DFT results

When Al2SeS2(100) (I4_1md, no. 109) is calculated with r²SCAN+rVV10, the surface energy σ is 0.70 J/m^2.

We ran r²SCAN+U on W12VIn11O48 (Cmmm, no. 65) (remark: the magnetic order is undecided) and found that its net magnetic moment μ is 0.19 μ_B/atom.

We ran DFT (r2SCAN) on orthorhombic NbSrO3(100) and found that its surface energy σ is 1.46 J/m^2.

When Ga9Sb8N (P1) is calculated with DFT (r2SCAN), the enthalpy of formation is -0.16 eV atom⁻¹.

We ran DFT (r2SCAN) on Hf3SnO8 (P2) and found that its shear modulus G is 82 GPa and its Young's modulus (Y) is 216 GPa.

When CuPr2Ge3 (Fmmm, no. 69) is calculated with r²SCAN+rVV10, the enthalpy of formation is -0.82 eV atom⁻¹.

When V2GaC (P63/mmc) is calculated with DFT (r2SCAN), the volume per atom is 11.8 A^3/atom.

When Al4CoFe3 (I4/mmm, no. 139) is calculated with DFT (r2SCAN), the theoretical density is 5.69 g/cm³, the E_hull (compound itself excluded from the hull) is 56 meV atom⁻¹, the cohesive energy Ec is 4.40 eV atom⁻¹ and the density of states at the Fermi level is 0.40 per eV per atom.

When the (100) surface of Ti4Zn2N (Fd-3m) is calculated with r²SCAN+rVV10, the work function φ is 4.14 eV.

When YPt3Ge (P4mm) is calculated with r²SCAN+rVV10, the enthalpy of formation is -0.96 eV atom⁻¹.

When Mg3PdAl4(HPO4)4(PO4)4·8H2O (P1, no. 1) is calculated with DFT (r2SCAN), the bulk modulus B is 42 GPa.

When VTa5C6 (C2/m, no. 12) is calculated with DFT (r2SCAN), the shear modulus G is 224 GPa and the Young's modulus (Y) is 544 GPa.

We ran hybrid DFT (HSE06) on V2SrO6 (Pnma, no. 62) and found that its calculated smallest direct band-gap energy Eg,dir is 4.53 eV, its theoretical density is 4.17 g/cm³ and its E_hull (compound itself excluded from the hull) is 22 meV atom⁻¹.

We ran DFT (r2SCAN) on Ca2ZnO3 (C2/c) and found that its bulk modulus B is 96 GPa.

When MgHo2Ge2(310) (P4/mbm, no. 127) is calculated with DFT (r2SCAN), the work function φ is 3.68 eV.

We ran DFT (r2SCAN) on Sc2O (R-3m) and found that its volume per atom is 15.6 A^3/atom.